Computed values

At the RPBE//r2SCAN+rVV10 level, the reaction InCl3(g) → InCl2* + Cl* (dissociative adsorption; the two halves go to neighbouring atoms of two dimers in one row) at whichever two nearby dimer atoms give the lowest path (bare Ge and bare Ge) on clean Ge(001)-(2×1) (2.56 nm² supercell) (remark: not checked against measurements) shows an adsorption energy before reaction (negative if bound) of -1.59 eV.

At the optB88-vdW//rev-vdW-DF2 level, the surface reaction MoF$_6$_ads → MoF$_5$_ads + F_ads on Mo(321) with 10.8 × 10¹⁴ cm⁻² of preadsorbed O (supercell area of 1.11 nm²) (remark: the same calculation in rev-vdW-DF2 missed its lab check on clean surfaces' barriers; the layer rearranges into a higher form than its reference, and a lower one may exist; further bonds break past the saddle) shows an energy of the transition state relative to the gas-phase reactant of -1.64 eV.

At the ωB97M-V/SMD//B3LYP-D4 level, the wet-etch step in which aqueous H$_2$O$_2$ breaks the Sn-O bond of the SnO cluster model Sn(OH)-OSnOH while keeping its own O-O bond (3 added explicit waters, c(etchant) = 1 mol/L, via initial addition of the new group to the metal) (remark: this method missed its lab check; includes the metal's uptake of water; the metal may hold too few waters; forms with a further bridge, which can be much lower, were left out) shows a Gibbs energy of the reactant complex relative to the separated reactants (25 °C) of -77.4 kJ/mol, a Gibbs energy of the first transition state relative to the separated reactants (Sn-O forms, Sn-O breaks and H transfer, 25 °C) of -59.4 kJ/mol, a Gibbs energy of the first intermediate relative to the separated reactants (with the bond whole and a new group other than water on the metal, 25 °C) of -78.4 kJ/mol, a Gibbs energy of the second intermediate relative to the separated reactants (with the bond whole and a new group other than water on the metal, 25 °C) of -67.7 kJ/mol, a Gibbs energy of the third transition state relative to the separated reactants (Sn-O breaks and H transfer, 25 °C) of -40.3 kJ/mol and a Gibbs energy of the product complex relative to the separated reactants (25 °C) of -69.5 kJ/mol.

At the transition-state theory with Eckart tunneling on ωB97M-V//ωB97X-D3(BJ) level, the gas-phase abstraction Pt(MeCp)(CH3)3 + H → Pt(cyclo[C(CH2)CHCHCHCH])(CH3)3 + H2 (remark: not checked against measurements) shows a log10 of the rate constant in cm³ molecule⁻¹ s⁻¹ (400 °C, high-pressure limit) of -12.5.

At the RPBE//rev-vdW-DF2 level, Al(CH3CH(CH2)CH3)2(hfac) adsorbed on Al/Cu-terminated η2-CuAl(001) (axes b < c < a) (hfac: hexafluoroacetylacetonate) (remark: the same calculation in rev-vdW-DF2 missed its lab check) shows an adsorption energy (negative if bound) of -0.56 eV and a formation energy (against Al(s), CH4(g), H2O(g), HF(g) and H2(g)) of 15.67 eV.

At the PBEsol on HSE06 geometries level, molybdenum substituting for titanium in antiferrodistortive TiSrO$_3$ (charge +1, spin 1/2, about C1 symmetry, nucleus: Ti with 6 O at 1.89 to 2.02 Å, 3.92 Å from the atom with the most spin) (remark: not checked against measurements; some of the distortion may be the host's own) shows a quadrupole coupling eQVzz/h of ⁴⁷Ti of 4.45 MHz.

At the HSE06 hybrid DFT level, Y on Al's site next to a vacancy of N in wurtzite AlN (P63mc) (charge 0, spin 1/2, about Cs symmetry, nucleus: Al with 4 N at 1.88 to 1.93 Å, 4.78 Å from the atom with the most spin) (remark: the isotropic part lacks core polarization) shows an isotropic ²⁷Al hyperfine coupling a of 9.66 MHz and an axial ²⁷Al hyperfine coupling b (A∥ = a + 2b) of 1.05 MHz.

At the RPBE ΔSCF on r2SCAN+rVV10 geometries level, a Cl atom (in ClSn; bonded to Sn) of reacted SnCl4 (split into ClSn (on Ir) and 3 × Cl (on Ir)) on Ir(111)-(2×2) with 0.25 ML of O in fcc sites (surface coverage 0.98 nm⁻²) (remark: its lab check passed, but had no case like this; other products may be lower) shows a core-level Cl 2p3/2 binding energy (from the Fermi level, calibrated to one measured line) of 197.79 eV.

At the r2SCAN meta-GGA level, cobalt on an aluminum site at an antiphase domain boundary lying on (112) in AlNi (Pm-3m, No. 221) (rigid-body shift (1/2)[11-1]) shows a Bader charge of Co (on the site nearest the fault plane) of -0.51 e, a distance from Co to its nearest atom (on the site nearest the fault plane) of 2.454 Å, a Bader charge of Co (far from the fault) of 0.14 e, a distance from Co to its nearest atom (far from the fault) of 2.48 Å and a relaxation volume (far from the fault) of -1.1 Å³.

At the LC-ωPBE-D3(BJ)/SMD//B3LYP-D4 level, Si–N bond rupture upon HF attack on the silicon nitride model compound Si(NH$_2$)$_2$(OH)-NHSiH$_3$ in aqueous media (without additional explicit water molecules, etchant 1 mol L⁻¹, associative route) (remark: this method missed its lab check) shows a Gibbs energy of the product complex relative to the separated reactants (25 °C) of -62.3 kJ/mol.

According to PBE0-D3(BJ)//ωB97X-D3(BJ), the gas-phase abstraction Ru(chd)(CO)3 + F → Ru(cyclo[CH2CHCHCHCHCH])(CO)3 + HF (chd: 1,3-cyclohexadiene) (remark: the same calculation in ωB97M-V missed its lab check on transition metals' reaction enthalpies) has a reaction enthalpy at 298 K of -196.1 kJ/mol.

At the r2SCAN on r2SCAN+rVV10 geometries level, a surface Al atom (bonded to 4 O, and to O of the adsorbate; 1.5 Å below the adsorbate-free surface's top heavy atom) beside intact adsorbed acetylacetone (enol) on hydroxylated (0001) surface of α-Al$_2$O$_3$ with OH coverages of 5.1 nm⁻² (terminal) and 5.1 nm⁻² (bridging) (surface coverage 0.73 nm⁻²) (remark: a bond of the surface opens) shows a Bader charge of Al (ground state) of 2.51 e and a Bader charge of Al (with the core hole, counting its charge) of 3.00 e.